DFT results

## hexagonal intermetallic Hf$_{5}$Sn$_{4}$ (space group P6$_{3}$/mcm), r2SCAN structure
LAK results
areal ballistic conductance for transport normal to the (0001) plane: 0.429 ×10¹⁵ S/m²
areal ballistic conductance for transport normal to the (10$\bar{1}$0) plane: 0.265 ×10¹⁵ S/m²
areal ballistic conductance for transport normal to the (11$\bar{2}$0) plane: 0.269 ×10¹⁵ S/m²
areal ballistic conductance for transport normal to the (10$\bar{1}$1) plane: 0.383 ×10¹⁵ S/m²

## hexagonal intermetallic LaZn$_{5}$ (space group P6/mmm), r2SCAN structure
HSE06 results
areal ballistic conductance for transport normal to the (0001) plane: 0.467 ×10¹⁵ S/m²
areal ballistic conductance for transport normal to the (10$\bar{1}$0) plane: 0.365 ×10¹⁵ S/m²
areal ballistic conductance for transport normal to the (11$\bar{2}$0) plane: 0.375 ×10¹⁵ S/m²
areal ballistic conductance for transport normal to the (10$\bar{1}$1) plane: 0.460 ×10¹⁵ S/m²